First-principles data

- C2 Hf1 N2 Ti3 [Pmm2, no. 25]: RPBE mean density of states in a window of roughly ±0.2 eV centred on E_F 0.271 states/eV per atom